DFT results

We ran r²SCAN-D4/SMD//B3LYP-D4 on NH2O⁻-induced splitting of SiH2(GeH3)-GeH3 (SiGe model cluster) at its Si–Ge bond under aqueous conditions (with 3 extra explicit water molecules and 1 M etchant, via an associative route) (remark: this method missed its lab check; no saddle was found, so a constrained structure stands in for it; in ωB97M-V/SMD it lies below a neighboring minimum, so is no barrier from that side) and found that its Gibbs energy of the second transition state relative to the separated reactants (Si-Ge breaks, 25 °C) is 22.4 kJ/mol. When hydrogen interstitial (H_i) in amorphous In-Si oxide with In:Si = 14:1 (realization no. 4 of the 152-atom cell) is calculated with r²SCAN + transition-state theory (remark: a learned potential made the glass; the activation energy is too high, to judge by measurements on In-Ga-Zn oxides), the log10 of the defect's diffusivity in cm²/s (charge +1, at 100 °C) is -15.1, the log10 of the defect's diffusivity in cm²/s (charge +1, at 200 °C) is -12.3, the log10 of the defect's diffusivity in cm²/s (charge +1, at 300 °C) is -10.5 and the log10 of the defect's diffusivity in cm²/s (charge +1, at 400 °C) is -9.2.